SnNiCuAg(010) [#11], 8.6 Å thick film by HSE06 (remark: doubtful: it includes the strain energy of another functional's geometry) -> surface energy 0.98 J/m^2